* gas-phase reaction Mo(MeCp)(CO)(NO) + SiH3OH → MoH(OSiH3)(MeCp)(CO)(NO), second reactant: a molecular model of a lone silanol, in its smallest model; surface modeled: silica: PBE0-D3(BJ)//ωB97X-D3(BJ) (remark: not checked against measurements) enthalpy of reaction at 298 K -104.5 kJ mol⁻¹
* bare Ru(0001) versus amorphous SiO2 with 4.1 OH per nm², initial uptake of bis(diethylamino)silane after the inhibitor aniline (100 Pa; a full layer wherever it stays), precursor at 10 Pa: transition-state theory on optB88-vdW//r2SCAN+rVV10 (no better than guessing on published processes) (remark: r2SCAN+rVV10 missed its lab check on sticking probabilities; first steps on ideal surfaces, not a film's selectivity; one patch of a glass that a learned potential made; the reference surface relaxed to a lower form; the slab has a lower form; this approach missed its lab check on selectivity; uptake on Ru(0001) may be too high) log10 of the ratio of the uptake rate on Ru(0001) to that on SiO2 at 150 °C 0.0, log10 of the ratio of the uptake rate on Ru(0001) to that on SiO2 at 250 °C 0.0, log10 of the ratio of the uptake rate on Ru(0001) to that on SiO2 at 350 °C 0.3
* the aqueous cleavage of the Si-N bond of Si(OH)3-NH2 (a cluster model of silicon nitride) by water, 4 further explicit waters, in pure water, associative path: LC-ωPBE-D3(BJ)/SMD//B3LYP-D4 (remark: this method missed its lab check; ωB97M-V's Si-N barriers are far below those from measured etch rates) activation free energy at 25 °C (largest rise from the reactants or any earlier minimum) 54.1 kJ mol⁻¹, log₁₀(k_TST/s⁻¹) per bond (pure H₂O, 25 °C) 3.3
* PtAl (P213), suspended 0.95 nm diameter [110]-oriented nanowire, 34 atoms per repeat, as Al17Pt17: RPBE on rescaled r2SCAN geometries (remark: this method missed its lab check on elements' work functions; partly reconstructed from the ideal cut) Φ 4.33 eV
* gaseous CClI⁺, doublet, cation of: chloroiodomethylene: ωB97X-D3(BJ) Hirshfeld charge of the carbon atom 0.10 e, Hirshfeld charge of the chlorine atom 0.36 e, Hirshfeld charge of the iodine atom 0.55 e, integrated spin density on the C atom (Hirshfeld partitioning) 0.61, integrated spin density on the Cl atom (Hirshfeld partitioning) 0.19, integrated spin density on the I atom (Hirshfeld partitioning) 0.20
* ScCu2Si2 (I4/mmm), (111) top surface, current in that plane and perpendicular to [1-10], single crystal with fully diffuse surfaces: r2SCAN + a Boltzmann size-effect model (remark: not checked against measurements; its bulk resistivity comes from a calculation that missed its lab check) 295 K resistivity of a square nanowire, 5 nm × 5 nm cross-section 46.2 uOhm cm, 295 K resistivity of a square nanowire, 10 nm × 10 nm cross-section 28.5 uOhm cm, 295 K resistivity of a square nanowire, 20 nm × 20 nm cross-section 19.3 uOhm cm
* a free-standing (112) film of 8 cation layers cut from tetragonal (P42/nmc) ZrO2, indexed on a 3.6 × 3.6 × 5.2 Å cell, with 4 H2O taken up on each face per 37 Å² cell: r2SCAN on r2SCAN+rVV10 geometries (remark: not checked against measurements) parent bulk phase energy with the monoclinic (P21/c) bulk set to zero 79.8 meV per cation
* O segregant at the coincidence interface between Cu(111) and β-Si3N4(0001), one solute atom per 0.50 nm², matched at 9:1 surface cells, rotated by 0°, Si3N4 strained by -0.3% and -0.3%: GGA-PBEsol (remark: not checked against measurements; an idealized interface, with no sites tried inside the Si3N4) E_seg at the most stable segregation site, relative to an interstitial site in bulk Cu (negative if bound) -2.67 eV